Simulation summary

When neutral antisite Zr on the Au sublattice (Zr_Au) (next to 5 Au and 5 Zr) in Zr2PdAu3 (No. 99) (24-atom cell, μ_i = μ_i(pure element)) is calculated with PBEsol, the defect formation enthalpy ΔH_f is 2.06 eV. We ran r2SCAN+SOC on a neutral In-site vacancy (V_In) in BaRuIn3 (No. 221) (40-atom cell, μ_i = μ_i(pure element)) (remark: doubtful: it includes the strain energy of another functional's geometry) and found that its defect formation enthalpy ΔH_f is 2.08 eV. We ran MACE-MPA-0 (machine-learned potential) on a neutral Te vacancy (next to 1 Cd and 3 Zn) in Mg2CdZnTe4 (R3m) (32-atom cell, from the pure elements) and found that its defect formation enthalpy ΔH_f is 2.63 eV. When a neutral Hf-on-Fe antisite in HfFe4Pd (F-43m) (24-atom cell, from the pure elements) is calculated with HSE06 (remark: doubtful: it includes the strain energy of another functional's geometry), the defect formation enthalpy ΔH_f is 1.51 eV. We ran HSE06 on a neutral interstitial H atom (H_i) in Mg4Pt2Ag (No. 166) (28-atom cell, μ_i = μ_i(pure element)) (remark: doubtful: it includes the strain energy of another functional's geometry) and found that its defect formation enthalpy ΔH_f is -0.05 eV. We ran HSE06 on a neutral Ti vacancy (site 4 of 4) in Ti2CuAl (P3m1) (32-atom cell, from the pure elements) (remark: doubtful: it includes the strain energy of another functional's geometry) and found that its defect formation enthalpy ΔH_f is 1.26 eV. When neutral antisite Co on the Cu sublattice (Co_Cu) in La2CoCuO6 (No. 148) (40-atom cell, μ_i = μ_i(pure element)) is calculated with r2SCAN (remark: doubtful: the cells may be in different spin or electronic states, so their differences needn't come from the stated change), the defect formation enthalpy ΔH_f is -1.33 eV. When a neutral O-site vacancy (V_O) (next to 1 Nb and 1 W) in NbWIrO9 (No. 143) (36-atom cell, μ_i = μ_i(pure element)) is calculated with r2SCAN, the defect formation enthalpy ΔH_f is 0.31 eV. We ran r2SCAN on a neutral Ni vacancy (next to 6 Cu, 2 Ga and 4 Ni) in Ni3Cu2Ga (Cmmm) (36-atom cell, from the pure elements) and found that its defect formation enthalpy ΔH_f is 1.19 eV. We ran PBEsol+D3 on a neutral P-site vacancy (V_P) (site 5 of 5) in Ga5AlNP5 (No. 6) (24-atom cell, μ_i = μ_i(pure element)) (remark: doubtful: it includes the strain energy of another functional's geometry) and found that its defect formation enthalpy ΔH_f is 3.09 eV. When a neutral Al-site vacancy (V_Al) (site 1 of 6) in Ir3RhAl6 (No. 156) (30-atom cell, μ_i = μ_i(pure element)) is calculated with BLYP (remark: doubtful: it includes the strain energy of another functional's geometry), the defect formation enthalpy ΔH_f is 2.50 eV. When a neutral Ga-site vacancy (V_Ga) (site 5 of 5) in SrAg3Ga9 (No. 2) (26-atom cell, μ_i = μ_i(pure element)) is calculated with PBEsol, the defect formation enthalpy ΔH_f is 0.45 eV. We ran HSE06 on a neutral O-site vacancy (V_O) (next to 4 La) in La6IrO12 (No. 148) (38-atom cell, μ_i = μ_i(pure element)) (remark: doubtful: it includes the strain energy of another functional's geometry) and found that its defect formation enthalpy ΔH_f is 1.88 eV. We ran r2SCAN on a neutral Ge-site vacancy (V_Ge) in Ba5Ge2Bi (No. 140) (32-atom cell, μ_i = μ_i(pure element)) and found that its defect formation enthalpy ΔH_f is 2.19 eV. When a neutral Hf vacancy (site 2 of 4) in Hf4Ti2CN5 (P1) (24-atom cell, from the pure elements) is calculated with SCAN+rVV10 (remark: doubtful: it includes the strain energy of another functional's geometry), the defect formation enthalpy ΔH_f is 3.27 eV. We ran PET-OMAD-S (machine-learned potential) on a neutral interstitial H atom (H_i) in MgHf4N5 (No. 87) (30-atom cell, μ_i = μ_i(pure element)) and found that its defect formation enthalpy ΔH_f is 1.43 eV.